crystal & case & method & S − ΣS(free reactants) at 298 K, 1 bar [J/(mol K)] & net charge of the first reactant fragment from Hirshfeld population analysis [e] \\
\hline
reactant complex of the gas-phase protolysis Sc(Me-amd)3 + N2H4 → Sc(Me-amd)2(NH2NH) + HMe-amd & singlet; HMe-amd: N,N'-dimethylacetamidine, Me-amd: N,N'-dimethylacetamidinate & ωB97X-D3(BJ) & -183.6 & -0.18 \\
AlF$_3$···CH$_3$SH precursor complex on the gas-phase protolysis pathway to Al(CH$_3$S)F$_2$ + HF & singlet state & ωB97X-D3(BJ) & -142.1 & -0.38 \\